First-principles data

Cu₅Al₂Ga in Fmmm was studied in PBEsol, where its mean density of states in a window of roughly ±0.4 eV centred on EF equals 0.210 states/eV per atom.
CaLaNi₄Ge₂ in P-6m2 was studied in r²SCAN, where its mean density of states in a window of roughly ±0.4 eV centred on EF equals 0.602 states/eV per atom.
Within r²SCAN, BaCuBiSe₃ in P-1 is found to have a unit-cell edge length a of 4.211 Å, a unit cell dimension b of 9.019 Å and a unit-cell edge length c of 9.225 Å.
The (010) surface of Y2Cu2Ga in C2/c (5.4 Å film) was studied in r²SCAN, where its E_vac − EF equals 3.2 eV.
A sheet of Hf3TiSe8 in P2/m (2 layers) was studied in r2SCAN+D3(BJ), where its EA equals 5.4 eV.
a Nb₅Cr₄Fe(1 1 0) slab in P4/mmm (6.5 Å film) was studied in HSE03, where its mean density of states in a window of roughly ±0.2 eV centred on EF equals 0.625 states/eV per atom, its electron spin polarization in an energy window around EF equals -20.22 % and its maximum local spin moment equals 3.235 Bohr magnetons.
Within LDA, a neutral Zn vacancy defect (VZn) (site 3 of 7) in Zn₇S₄Te₃ in R3m (42-atom cell, from the pure elements) (remark: doubtful: it includes the strain energy of another functional's geometry) is found to have a defect formation enthalpy ΔHf of 3.5 eV.
In3TiSn2O6 in C2/m was studied in PBEsol, where its volume per atom equals 15 Å^3/atom.
Within LDA, Pd at the Ir position (PdIr) (14-fold site) in Zr₃Ir₄ in R-3 (1 in 16) is found to have a mean density of states in a window of roughly ±0.4 eV centred on EF of 0.582 states/eV per atom.
PtPd₂Ni₅Ge₈ in Pm was studied in r²SCAN, where its unit-cell edge length a equals 5.511 Å, its unit cell dimension b equals 6.974 Å and its unit-cell edge length c equals 6.003 Å.
AgCuZnGeTe₄ in I-4 was studied in PBEsol, where its mean density of states in a window of roughly ±0.4 eV centred on EF equals 0.197 states/eV per atom, its G_VRH equals 19.26 GPa, its modulus of elasticity (Hill average) equals 51.47 GPa, its C11 equals 69.22 GPa, its C12 equals 43.12 GPa and its C13 equals 44.78 GPa.
BeZn₃SeTe₃ in Cm was studied in PBEsol, where its volume per atom equals 25 Å^3/atom.